DFT results

monoclinic PbCd4S3Te2 [Cm], fixed Cd4HgS3Te2 cell by hybrid DFT (HSE06) => computed direct gap Eg,dir 2.068 eV
orthorhombic V2MgS4 [Imm2], under an applied pressure of 4 GPa by GLLB-SC => computed direct gap Eg,dir 0.834 eV
rhombohedral ordered Ge1.5Si1.5N4 [R3], -3% uniaxial deformation along [0001] by LC-ωPBE (remark: doubtful: the step to a band edge, which was taken from another method's bands, may not hold here) => computed direct gap Eg,dir 10.55 eV
trigonal ordered Sn0.5Si0.5O2 [P312], -3% (0001) biaxial strain by PBEsol0 => computed direct gap Eg,dir 4.267 eV
Cs2SI2Br4 [I4/mmm] by hybrid DFT (HSE06) => computed direct gap Eg,dir 2.261 eV
orthorhombic VGaO4 [Cmmm] by hybrid DFT (HSE06) => computed direct gap Eg,dir 1.849 eV, Hill shear modulus 110.6 GPa, E_VRH 282.2 GPa, Poisson's ratio from the Hill-averaged bulk and shear moduli 0.275, longitudinal sound velocity vl (polycrystalline) 8.253 km s⁻¹, transverse wave speed cT in a polycrystalline solid 4.596 km s⁻¹
monoclinic SnLiCl3 [Pm] by RS-DDH => computed direct gap Eg,dir 5.421 eV
monoclinic URbO3Cl [P21/m] by hybrid DFT (HSE06) => computed direct gap Eg,dir 3.823 eV
BaLi4Sb2 [R-3m], +2.25% shear strain between [0001] and [11-20] by HSE03 => computed direct gap Eg,dir 1.505 eV, median ħω of optical transitions 3.717 eV
trigonal Zn4Hg3CdSe8 [P3m1] by GW (G0W0@r2SCAN) => computed direct gap Eg,dir 0.519 eV
tetragonal MgHF [P4/nmm] by DFT (PBEsol) => computed direct gap Eg,dir 1.178 eV
hexagonal AgHF2 [P63/mmc] by HISS => computed direct gap Eg,dir 4.664 eV
hexagonal SnO2 [P6222] by mBJ => computed direct gap Eg,dir 4.164 eV [expt.: SnO2 (P42/mnm): band gap 3.6 eV (bulk)]
triclinic CdAu2SiSeTe3 [P1] by TPSSh => computed direct gap Eg,dir 1.335 eV
monoclinic Ag5CuAs2S8 [C2] by BLYP => computed direct gap Eg,dir 0.508 eV
CdSnO2 [Pmn21], +0.75% uniaxial strain along [010] by rev-vdW-DF2 (remark: doubtful: the gap is so narrow that the bands may be crossed or inverted) => computed direct gap Eg,dir 0.424 eV
half-Heusler BiNiY, -1% (001) biaxial strain by HSEsol => computed direct gap Eg,dir 1.256 eV
monoclinic C16H28N2S2Zn [C2] by DSH => computed direct gap Eg,dir 4.841 eV
La2ScAlO6 [I4/m] by hybrid DFT (HSE06) => computed direct gap Eg,dir 4.932 eV
monoclinic CdZnMg4O6 [C2] by hybrid DFT (HSE06) => computed direct gap Eg,dir 3.984 eV, median ħω of optical transitions 12.05 eV
Rn [Fm-3m] by HSE12 => computed direct gap Eg,dir 6.256 eV, harmonic average of the effective mass of holes over crystal directions 1.145 m_0
chalcopyrite SnZnN2 by LAK => computed direct gap Eg,dir 0.747 eV
monoclinic Al2GaTe3 [C2/m] by HSE06+D3 => computed direct gap Eg,dir 2.179 eV
PbH4 [C2/c] by evGW0@PBEsol => computed direct gap Eg,dir 6.174 eV